We ran DD-PBE0 on HSE06 geometries on the Ge(Si)–Ge(Si) complex in alpha-quartz O₂Si (P3₂21) (charge -1, spin 1/2, about C1 symmetry, nucleus: O with 1 Si at 1.60 Å and 1 Ge at 1.75 Å, 3.31 Å from the atom with the most spin) (remark: this charge is never the stable one) and found that its Fermi contact hyperfine coupling a_iso of ¹⁷O is -38.8 MHz, its axial component of the ¹⁷O hyperfine tensor, (A∥ − A_iso)/2 is -2.07 MHz, its ¹⁷O CQ is -6.72 MHz and its spin density integrated over the atom's Voronoi cell is 0.034 electrons.

When the Feᵢ defect in baddeleyite-type HfO₂ (charge +1, spin 3/2, about Ci symmetry, nucleus: O with 4 Hf at 2.17 to 2.27 Å, 2.61 Å from the atom with the most spin, mean of 2 alike) is calculated with r2SCAN on HSE06 geometries (remark: in a test radical the isotropic part was over 25% off the all-electron value), the Fermi contact hyperfine coupling a_iso of ¹⁷O is -6.68 MHz and the axial component of the ¹⁷O hyperfine tensor, (A∥ − A_iso)/2 is -1.67 MHz.

We ran DFT-HSE06 on the V(O)–V(O) complex in monoclinic O₂Zr (P2₁/c) (charge +1, spin 1/2, on the O site with 4 Zr at a mean 2.21 Å and the O site with 3 Zr at a mean 2.09 Å, about C1 symmetry, nucleus: O with 4 Zr at 2.12 to 2.34 Å, 4.43 Å from the atom with the most spin) and found that its Fermi contact hyperfine coupling a_iso of ¹⁷O is -7.13 MHz, its axial component of the ¹⁷O hyperfine tensor, (A∥ − A_iso)/2 is -4.16 MHz, its ¹⁷O CQ is 0.52 MHz, its asymmetry parameter η is 0.81, its spin density integrated over the atom's Voronoi cell is 0.066 electrons and its s-orbital spin population in the atom's PAW sphere is 0.001 electrons.

We ran PBEsol on HSE06 geometries on the V(O) defect in corundum (Al₂O₃) (charge -1, spin 1/2, about C1 symmetry, nucleus: O with 4 Al at 1.82 to 1.97 Å, 1.89 Å from the atom with the most spin) (remark: this charge is never the stable one) and found that its Fermi contact hyperfine coupling a_iso of ¹⁷O is -60.6 MHz, its axial component of the ¹⁷O hyperfine tensor, (A∥ − A_iso)/2 is -4.85 MHz, its ¹⁷O CQ is 2.16 MHz and its spin density integrated over the atom's Voronoi cell is 0.044 electrons.

We ran PBEsol on HSE06 geometries on the N(O) defect in monoclinic HfO₄Zr (Pc) (polar orthorhombic phase, Hf and Zr in alternate (001) planes, charge 0, spin 1/2, on the O site with 2 Hf and 1 Zr at a mean 2.11 Å, about C1 symmetry, nucleus: O with 2 Hf at 2.04 to 2.16 Å and 1 Zr at 2.15 Å, 2.67 Å from the atom with the most spin) (remark: this charge is never the stable one) and found that its Fermi contact hyperfine coupling a_iso of ¹⁷O is -12.3 MHz, its axial component of the ¹⁷O hyperfine tensor, (A∥ − A_iso)/2 is -9.75 MHz, its ¹⁷O CQ is 1.49 MHz and its spin density integrated over the atom's Voronoi cell is 0.061 electrons.

We ran r2SCAN on HSE06 geometries on the Fe(Ti) defect in rutile (O₂Ti) (charge +2, spin 2, about Cs symmetry, nucleus: O with 1 Fe at 1.90 Å and 2 Ti at 2.21 to 2.23 Å, 1.9 Å from the atom with the most spin) (remark: in a test radical the isotropic part was over 25% off the all-electron value) and found that its Fermi contact hyperfine coupling a_iso of ¹⁷O is -22.2 MHz and its axial component of the ¹⁷O hyperfine tensor, (A∥ − A_iso)/2 is -26.2 MHz.

We ran DD-PBE0 on HSE06 geometries on Sn on In's site next to Zn on Ga's site in InGaZnO4 (P2/m) (Ga and Zn ordered in rows, charge +1, spin 1/2, on the In site with 6 O at a mean 2.19 Å, about Cs symmetry, nucleus: O with 1 Zn at 2.00 Å and 3 In at 2.16 to 2.17 Å, 2.89 Å from the atom with the most spin, mean of 2 alike) and found that its Fermi contact hyperfine coupling a_iso of ¹⁷O is -3.01 MHz, its axial component of the ¹⁷O hyperfine tensor, (A∥ − A_iso)/2 is -4.92 MHz and its spin density integrated over the atom's Voronoi cell is 0.025 electrons.

We ran PBEsol on HSE06 geometries on the Hᵢ–V(O) complex in α-quartz GeO₂ (charge 0, spin 1/2, about C1 symmetry, nucleus: O with 2 Ge at 1.72 to 1.81 Å, 1.81 Å from the atom with the most spin) (remark: this charge is never the stable one) and found that its Fermi contact hyperfine coupling a_iso of ¹⁷O is -35.1 MHz, its axial component of the ¹⁷O hyperfine tensor, (A∥ − A_iso)/2 is -11.0 MHz, its ¹⁷O CQ is -6.69 MHz and its spin density integrated over the atom's Voronoi cell is 0.067 electrons.

We ran PBEsol on HSE06 geometries on the F(O) defect in bixbyite O₃Y₂ (charge 0, spin 1/2, about C1 symmetry, nucleus: O with 4 Y at 2.21 to 2.29 Å, 2.21 Å from the atom with the most spin) (remark: this charge is never the stable one) and found that its Fermi contact hyperfine coupling a_iso of ¹⁷O is -11.2 MHz, its axial component of the ¹⁷O hyperfine tensor, (A∥ − A_iso)/2 is -3.05 MHz, its ¹⁷O CQ is 0.77 MHz and its spin density integrated over the atom's Voronoi cell is 0.054 electrons.

When the V(N)–O(N) complex in AlN (charge +1, spin 1/2, about Cs symmetry, nucleus: O with 4 Al at 1.90 to 1.99 Å, part of the defect, 1.99 Å from the atom with the most spin) is calculated with DFT-HSE06, the Fermi contact hyperfine coupling a_iso of ¹⁷O is -106 MHz, the axial component of the ¹⁷O hyperfine tensor, (A∥ − A_iso)/2 is -7.78 MHz, the ¹⁷O CQ is 0.79 MHz, the asymmetry parameter η is 0.37, the spin density integrated over the atom's Voronoi cell is 0.070 electrons and the s-orbital spin population in the atom's PAW sphere is 0.011 electrons.

When interstitial N in bixbyite In2O3 (Ia-3) (charge +1, spin 1, about C1 symmetry, nucleus: O with 4 In at 2.17 to 2.23 Å, 2.72 Å from the atom with the most spin) is calculated with r2SCAN on HSE06 geometries (remark: in a test radical the isotropic part was over 25% off the all-electron value), the Fermi contact hyperfine coupling a_iso of ¹⁷O is -4.76 MHz and the axial component of the ¹⁷O hyperfine tensor, (A∥ − A_iso)/2 is -2.63 MHz.